DFT results

H/Si(001)-(2×1) (fully covered apart from the reacting sites), band of the Sn-Si stretch of SiH2 bonded to Cl and Sn (one mode per cell) at the reacting site after the step SiH2Cl2(g) → SiH2Cl* + Cl* (at the two atoms of one dimer (bare Si and bare Sn)), 2.4 nm² cell; rev-vdW-DF2 (remark: the product may have lower forms); mean bond length ⟨r⟩ of the stretching bonds: 2.582 Å